r²SCAN gives the (331) face of Y6Al2BC [Fm-3m] a surface energy of 1.33 J/m2.